Computed values

crystal, space group, system, method, remark, result
rubidium copper trichloride (RbCuCl3), I4/mmm, "neutral missing Cl atom (v_Cl) (6-fold site), 40-atom supercell", GGA-PBEsol, "doubtful: the cells may be in different spin or electronic states, so their differences needn't come from the stated change", calculated widest gap near the Fermi level 2.320 eV
La2BiSbO8, I-4, -, r²SCAN, -, volume 14.7 Å³/atom